Formula & Method & Remark & Index of refraction (n) for 1550 nm light \\
\hline
amorphous Te₅₄Sb₃₉Ge₇ & r2SCAN with HSE06's shift & a learned potential made the glass & 5.001 \\
amorphous S₅₀Ga₂₀Ge₁₆Se₁₄ & r2SCAN with HSE06's shift & a learned potential made the glass & 2.262 \\
amorphous Se₄₈Sb₃₅Te₁₂As₅ & r2SCAN with HSE06's shift & a learned potential made the glass & 3.605 \\
amorphous Ge₃₅Se₃₁Te₂₅Sb₉ & r2SCAN with HSE06's shift & a learned potential made the glass & 4.000 \\